- OH-covered amorphous SiO₂ (4.1 nm⁻²), etch step (*O)3SiF + HF(g) + NH3(g) → (*O)2SiF2 + *OH + NH3(g) (HF breaking the Si-O back bond, with NH3 as the proton's relay), starting geometry around one Si atom: Si-F bond of 1.59 Å, Si-O bonds of 1.60, 1.63 and 1.63 Å, in a cell of 1.45 nm²: r²SCAN+rVV10 (remark: not checked against measurements; a better way to the gas may need less; one patch of a glass that a learned potential made; one site of one small amorphous model; the reference surface relaxed to a lower form; the surface is metastable, as it has a lower form) E_des(product) 0.76 eV
- β-Si₃N₄(0001) with 6.0 × 10¹⁴ NH₂/cm² and 6.0 × 10¹⁴ NH/cm², etch step (*N)2(*NH)Si(OH) + H2O(g) + NH3(g) → (*N)(*NH)Si(OH)2 + *NH + NH3(g) (H2O breaking the Si-N back bond (to *N), with NH3 as the proton's relay), 1.50 nm² surface cell: HSE06-D3(BJ)//r²SCAN+rVV10 (remark: not checked against measurements; a better way to the gas may need less) E_des of the gaseous product 0.31 eV